DFT results

| compound | symmetry | case | method | remark | electron effective mass [m_e] |
|---|---|---|---|---|---|
| Cu3TeS3Cl | R3m | +1% biaxial strain in the (11-20) plane | LDA | - | 0.34 |
| hexagonal WSeS | No. 187 | +1.2% (0001) biaxial strain | PBE+D3(BJ) | - | 0.61 |
| monoclinic Ge2Bi2S2Te3 | No. 8 | - | r²SCAN | doubtful | 0.22 |
| trigonal WMoSeSTe2 | No. 156 | uniaxial [11-20] strain of -0.8% | rev-vdW-DF2 | doubtful | 0.56 |
| Sn3SiC4 | P-43m | - | PBE | - | 0.56 |
| monoclinic Bi2ZrWO8 | No. 5 | +2.4% (010) biaxial strain, out-of-plane dimension fixed | PBE | doubtful | 0.86 |
| Pb2SSe | - | 2D sheet, biaxially strained in plane by +0.5% | vdW-DF-cx | doubtful | 0.14 |
| defect chalcopyrite ZnGa2S4 | - | +1% (001) biaxial strain | r²SCAN | - | 0.24 |
| Al2AsSb | R3m | - | PBEsol+D3 | - | 0.10 |
| hexagonal WMo3S8 | No. 187 | +1% (0001) biaxial strain, out-of-plane dimension fixed | optB88-vdW | doubtful | 0.66 |
| Ca3VO4 | Pm-3m | - | PBEsol | doubtful | 1.59 |
| monoclinic NaCdBO3 | No. 15 | - | PBEsol | - | 0.44 |
| orthorhombic GaAl2BN4 | No. 25 | - | rev-vdW-DF2 | - | 0.35 |
| orthorhombic Ga2AlAs3 | No. 44 | uniaxial ε_[010] = +1.6%, ε_⊥ = 0 | PBEsol | - | 0.03 |
| rhombohedral InSb3S6 | No. 160 | - | PBE+D3(BJ) | - | 0.23 |
| monoclinic KLiNb2O6 | No. 5 | +2.4% (001) biaxial strain | rSCAN | doubtful | 2.71 |